DFT results

1. GeSb2SeTe3, sheet: rSCAN formation energy -0.13 eV/atom
2. MgHgAl4O8 (F-43m): MACE-MPA-0 (machine-learned potential) formation energy -2.67 eV/atom
3. ordered HgTe0.5S0.5 (R-3m): PBE formation energy -0.29 eV/atom
4. NbMo3 (Pm-3m): TPSS formation energy 0.45 eV/atom